Simulation summary

| Formula | Space group | Method | Remark | Result | lab value |
|---|---|---|---|---|---|
| Ho5 Tl3 | Pnma, orthorhombic | r²SCAN | 4f levels left out | calculated bandgap energy 0.00 eV | - |
| Co3 Mn1 Y2 | R-3m, rhombohedral | r²SCAN | - | cell volume per atom 16.3 Å^3/atom | - |
| Hg1 Mg1 Rb4 Te4 | I222, orthorhombic | PBE | - | cell volume per atom 42.8 Å^3/atom | - |
| cubic bismuth dioxide | - | r²SCAN | - | magnetic moment 0.00 μB/atom | - |
| wakefieldite (yttrium orthovanadate) | - | r²SCAN | - | density 4.24 g/cm³; energy above the convex hull of competing phases -204 meV atom⁻¹; cohesive energy per atom 6.65 eV per atom | density 4.25 g/cm³ (zircon type, synthetic) |
| lithium ferrite | R3m, rhombohedral | HSE06 | - | maximum magnetic moment on an individual atom 4.00 μ_B; J_s 0.80 T; magnetic energy difference ΔE = E_other − E_FM (lowest-energy other order) -189 meV per magnetic atom | LiFe5O8 (P4332): saturation magnetisation 0.39 T (saturation) |
| Cs2 Mn1 O3 | Cmcm, orthorhombic | r2SCAN+U | - | cell volume per atom 19.2 Å^3/atom | - |
| potassium borohydride | P42/nmc, tetragonal | r²SCAN | - | average H2 desorption energy for complete release 1.32 eV per molecule; theoretical gravimetric H2 release capacity 7.47 % | - |
| Li3FePtO5 | P21/m | r2SCAN+U | - | maximum magnetic moment on an individual atom 3.86 μ_B; J_s 0.00 T; magnetic energy difference ΔE = E_other − E_FM (lowest-energy other order) -46 meV per magnetic atom | - |
| SrCuF4 | I4/mcm | HSE06 | - | formation energy -2.99 eV per atom | - |
| MnPt | P4/mmm | PBE with spin-orbit coupling in second variation | - | GGA-PBE orbital moment μ_L of the atom with the largest local moment 0.035 μ_B | - |
| Cd1 Pd2 Ti6 | I4/mmm, tetragonal | r²SCAN | - | formation energy -0.32 eV per atom | - |
| Cr2VS4 | C2/m | r²SCAN | - | cell volume per atom 16.8 Å^3/atom | - |
| LiNbVF6 | P42nm | r²SCAN | - | cell volume per atom 11.6 Å^3/atom | - |
| F5 Mg1 Mn1 | P-1, triclinic | r2SCAN+U | - | density 3.32 g/cm³; energy above the convex hull of competing phases 34 meV atom⁻¹ | - |
| cesium hexafluorohafnate | Fm-3m, cubic | DD-r2SCANH with spin-orbit coupling | - | calculated bandgap energy 13.13 eV | - |
| perovskite sodium nickel fluoride | - | r²SCAN | - | density 4.11 g/cm³; energy above the convex hull of competing phases -23 meV atom⁻¹; cohesive energy per atom 4.25 eV per atom | - |
| Ag1 F7 Ru1 | Imma, orthorhombic | PBE | - | magnetic moment 0.00 μB/atom | - |
| Bi1 Na3 O3 | R-3, rhombohedral | PBE | - | formation energy -1.34 eV per atom | - |
| barium disilicate | P-3, trigonal | r2SCAN+rVV10 | - | magnetic moment 0.00 μB/atom | - |
| ferrous chloride | Cmc21, orthorhombic | r2SCAN+U | the magnetic order is undecided | maximum magnetic moment on an individual atom 3.61 μ_B; J_s 0.00 T; magnetic energy difference ΔE = E_other − E_FM (lowest-energy other order) 0.0 meV per magnetic atom | FeCl2 (hexagonal, R-3m): ordered moment 4.4 μB (for Fe, neutron diffraction); FeCl2 (phase not stated): saturation magnetisation 0.758 T (single crystal, along c, 1.3 K, field-induced saturation of a metamagnet) |
| chalcopyrite copper gallium sulfide | I-42d, tetragonal | r2SCAN+rVV10 | - | magnetic moment 0.00 μB/atom | - |
| Ag3 Cs2 K1 P2 | R-3m, rhombohedral | DD-RSH-CAM with spin-orbit coupling | - | calculated DD-RSH-CAM E_g(min. direct) − E_g(fundamental) 0.16 eV | - |
| F1 Ru1 Sn1 Sr1 | P4/nmm, tetragonal | r²SCAN | - | density 6.48 g/cm³; energy above the convex hull of competing phases 158 meV atom⁻¹; cohesive energy per atom 4.72 eV per atom; N(E_F) 0.27 per eV per atom | - |